NaAcSe2 (R-3m)
functional: r²SCAN+rVV10
average Bader volume of Na: 10.2 Å3
average Bader volume of Ac: 25.7 Å3
average Bader volume of Se: 42.1 Å3

TiIrO4 (Cmmm)
functional: r2SCAN
average Bader volume of Ti: 7.1 Å3
average Bader volume of Ir: 11.9 Å3
average Bader volume of O: 11.2 Å3

Ni3Ir (I4/mmm)
functional: r2SCAN
average Bader volume of Ni: 10.1 Å3
average Bader volume of Ir: 16.2 Å3

La2IrInC (P4/mmm)
functional: r2SCAN
average Bader volume of La: 22.9 Å3
average Bader volume of Ir: 26.6 Å3
average Bader volume of In: 32.6 Å3
average Bader volume of C: 12.4 Å3

CoCr2Se3S (Cm)
functional: r2SCAN
average Bader volume of Co: 11.2 Å3
average Bader volume of Cr: 10.2 Å3
average Bader volume of Se: 24.6 Å3
average Bader volume of S: 23.0 Å3

Hf2AuZn6 (P-3m1)
functional: r2SCAN
average Bader volume of Hf: 16.3 Å3
average Bader volume of Au: 21.5 Å3
average Bader volume of Zn: 15.1 Å3

MgNiRuP2 (I-4m2)
functional: r2SCAN
average Bader volume of Mg: 6.0 Å3
average Bader volume of Ni: 12.2 Å3
average Bader volume of Ru: 17.6 Å3
average Bader volume of P: 16.9 Å3

Mg5O4(OH)2 (P-3m1)
functional: r²SCAN+rVV10
average Bader volume of Mg: 4.5 Å3
average Bader volume of O: 14.5 Å3
average Bader volume of H: 2.2 Å3

Ba3YbInS6 (R-3c)
functional: r²SCAN+rVV10
average Bader volume of Ba: 26.2 Å3
average Bader volume of Yb: 15.5 Å3
average Bader volume of In: 14.4 Å3
average Bader volume of S: 30.0 Å3

SrIrAl4 (Cmcm)
functional: r2SCAN
average Bader volume of Sr: 17.9 Å3
average Bader volume of Ir: 38.1 Å3
average Bader volume of Al: 15.7 Å3

NaLi2InCl6 (R3)
functional: r2SCAN
average Bader volume of Na: 9.1 Å3
average Bader volume of Li: 3.8 Å3
average Bader volume of In: 13.7 Å3
average Bader volume of Cl: 31.6 Å3

FrK2TaTe4 (I-42m)
functional: r²SCAN+rVV10
average Bader volume of Fr: 43.5 Å3
average Bader volume of K: 24.4 Å3
average Bader volume of Ta: 19.0 Å3
average Bader volume of Te: 55.6 Å3